Computed values

cubic CrSbTe [P2₁3], at 300 K by r2SCAN -> phonon frequency below which 50% of the heat is carried 55 cm⁻¹, phonon frequency below which 90% of the heat is carried 84 cm⁻¹
monoclinic MnVF₅ [C2/c] by r2SCAN+U -> constant-volume specific heat capacity at 298 K 0.729 J g⁻¹ K⁻¹
orthorhombic Ag₂HgSnSe₂S₂ [Fmm2], electron carriers by HSE06+SOC -> highest power factor normalised by the relaxation time at 300 K 1.1 ×10¹⁰ W/(m K² s), highest power factor normalised by the relaxation time at 600 K 3.2 ×10¹⁰ W/(m K² s), highest power factor normalised by the relaxation time at 900 K 6.0 ×10¹⁰ W/(m K² s)
alpha-Ga₄GeO₈ [C2/m], at 300 K by r2SCAN -> median speed of the phonons responsible for heat conduction along the easiest heat-flow direction 2.9 km/s, κ-weighted median phonon lifetime for transport along the most conductive direction 8.5 ps